First-principles data

Formula  System  Functional  Remark  Result
clean TiN(100)  reaction MoO2(acac)2 → C10H13MoO6* + H* (by C-H scission, with the H going to the surface's N; MoO2(acac)2 = bis(acetylacetonato)dioxomolybdenum), 1.78 nm² cell  rev-vdW-DF2//r2SCAN+rVV10  not checked against measurements  reaction energy (from the separated reactants to the adsorbed products) -3.87 eV
clean Ru(0001)  reaction MoOCl4 → MoCl4* + O*, 1.01 nm² cell  r2SCAN+rVV10  not checked against measurements  reaction energy (from the separated reactants to the adsorbed products, with the surface annealed) -5.52 eV
aminated monoclinic HfO₂(001) surface with 3.8 NH₂ and 3.8 OH groups per nm² (all in bridging sites)  reaction N-H* + Ru(EtCp)2 → N-Ru(EtCp)* + EtCpH (Ru(EtCp)2 = bis(ethylcyclopentadienyl)ruthenium), 1.06 nm² cell  optB88-vdW//r2SCAN+rVV10  not checked against measurements; the slab has a lower form  reaction energy (from the separated reactants to the adsorbed products) 0.64 eV; reaction energy (from the separated reactants to the separated products) 1.51 eV; desorption energy of the gaseous product 0.86 eV
a-SiO₂ with a surface OH coverage of 4.1 per nm²  reaction [C10H22Si]H* + RuO4 → [C10H22Si]ORuO2(OH)* at a full inhibitor layer of (dimethylamino)dimethyl(octyl)silane (bound by SiMe2(nOct)(NMe2) + H* → SiC10H23* + C2H7N; 2.8 per nm²), 1.45 nm² cell  HSE06-D3(BJ)//r2SCAN+rVV10  not checked against measurements; one patch of a glass that a learned potential made; the reference layer relaxed to a lower form; the slab has a lower form  reaction energy (from the separated reactants to the adsorbed products) -1.97 eV
hydroxylated wurtzite ZnO(0001) (5.6 bridging OH/nm²)  reaction [C6H6N]* + MoO2Cl2 → Cl* + [C6H6N]MoO2Cl at a full inhibitor layer of aniline (bound by aniline + OH* → C6H6N* + H2O; 4.9 per nm²), 1.44 nm² cell  optB88-vdW//r2SCAN+rVV10  not checked against measurements; in the adsorbed product the ligand only bridges to the surface; other bonds change too; the polar slab has an unscreened field  reaction energy (from the separated reactants to the adsorbed products) -0.32 eV
bare W(110)  reaction MoCl5 → MoCl4* + Cl* at a full inhibitor layer of octylphosphonic acid (bound by OctPO3H2 → PC8H18O3* + ½ H2; 5.4 per nm²), 1.48 nm² cell  r2SCAN+rVV10  not checked against measurements; includes a rearrangement of the surface; the inhibitors move aside, over an unknown barrier  reaction energy (from the separated reactants to the adsorbed products) -1.85 eV
OH-terminated a-MoO₃ (4.1 OH/nm²) as a model for molybdenum native oxide  reaction C5H5N* + H2O → C5H5NO + 2 H* at a full inhibitor layer of pyridine (bound by pyridine → C5H4N* + H*; 2.0 per nm²), 1.46 nm² cell  rev-vdW-DF2//r2SCAN+rVV10  r2SCAN+rVV10 missed its lab check on layers' densities and losses; its electronic state is in doubt; one patch of a glass that a learned potential made  reaction energy (from the separated reactants to the separated products) 0.74 eV
clean Cu(111)  reaction HfCp(OMe)3 → Hf(C5H5)(OMe)2* + OMe* (HfCp(OMe)3 = (cyclopentadienyl)trimethoxohafnium) at a full inhibitor layer of acetylacetone (enol) (bound by Hacac → C5H7O2* + ½ H2; 2.7 per nm²), 1.48 nm² cell  optB88-vdW//r2SCAN+rVV10  not checked against measurements; a product has no bond to the surface, and might desorb; the inhibitors move aside, over an unknown barrier  reaction energy (from the separated reactants to the adsorbed products) -0.99 eV